HfNbO8Ti2 in Pmm2, orthorhombic by PBEsol+DMFT → maximum dynamically screened moment of a d shell in the paramagnetic state 0.135 Bohr magnetons, largest unscreened (instantaneous) d-shell local moment 1.389 Bohr magnetons